Simulation summary

## SnLiRbCl6 [No. 149]
r2SCAN results
conduction-band effective mass: 1.12 m0

## Ti2N2O [No. 36]
LDA results
bulk modulus: 104 GPa

## In3Zn3Ag3Ti2Zr [No. 35]
SOGGA results
formation energy from the elements: -0.2 eV/atom

## Mg6SrBa2N6 [No. 162]
PET-OMat-S+D3(BJ) (machine-learned potential) results
cell volume per atom: 15 Å³/atom